(100) LaRu2Si2N surface (I4/mmm, #139), thickness t = 6.1 Å / SevenNet-l3i5 (machine-learned potential) / E_surf 1.75 J m-2
(11-20) TaCoNiSi3 surface (R3m, #160), thickness t = 3.9 Å / hybrid DFT (HSE06) (remark: doubtful: it includes the strain energy of another functional's geometry) / E_surf 2.10 J m-2
(11-20) CaZn surface (R-3m, #166), thickness t = 8.7 Å / HSEsol (remark: doubtful: it includes the strain energy of another functional's geometry) / E_surf 0.80 J m-2
(11-20) CaAg2Se2 surface (P-3m1, #164), thickness t = 6.4 Å / PET-OMat-S (machine-learned potential) / E_surf 0.45 J m-2